Calculated properties

| crystal | case | functional | remark | result |
|---|---|---|---|---|
| Pt(111)-(2×2) with 0.25 ML of O in fcc sites | surface Pt atom (bonded to 9 Pt, and to C of the adsorbate; 1.0 Å below the adsorbate-free surface's top heavy atom; one of 2 alike) beside the adsorbed product of the step Ru(dmbd)(CO)3 → C9H9O3Ru* + H* (Ru(dmbd)(CO)3 dissociates at a C-H bond of one of the diene's methyls; dmbd = 2,3-dimethylbutadiene), areal coverage of 0.94 per square nanometer | RPBE ΔSCF on r²SCAN+rVV10 geometries | its lab check passed, but had no case like this; the program warned about the relaxation's electronic state; the product may have lower forms | Pt 4f7/2 BE (vs. E_F, one-point calibration to experiment) 71.28 eV; Pt 4f7/2 binding energy shift relative to the substrate peak 0.21 eV |
| β-Si3N4 (0001) surface without adsorbates | Pt atom (bonded to 5 C, and to N of the surface) of intact adsorbed Pt(MeCp)Me3, areal coverage of 0.67 per square nanometer | HSE06 ΔSCF on r²SCAN+rVV10 geometries | its lab check passed, but had no case like this; the surface is metastable, as it has a lower form; partly dissociated, with a bond stretched by over 18%; its calibration, in a metal, may not carry over; at best metastable, as a reacted form is lower; less sure for a transition metal in a compound | Pt 4f7/2 BE (vs. E_vac of the adsorbate-free surface, one-point calibration to experiment) 79.68 eV |